{"compound": "amorphous SiO2 with 4.1 Si-CH3 groups/nm²", "system": "surface C atom (bonded to 3 H, and to C of the adsorbate; 1.2 Å below the adsorbate-free surface's top heavy atom) beside reacted tBuCOOH (turned into C6H13O2 (with CH3 from the slab, on Si)), surface coverage 0.69 nm⁻²", "method": "PBEsol ΔSCF on r²SCAN+rVV10 geometries", "remark": "its lab check passed, but had no case like this; one small patch, and a learned potential made the glass; other products may be lower", "C 1s BE (vs. E_vac of the adsorbate-free surface, one-point calibration to experiment) [eV]": 289.35}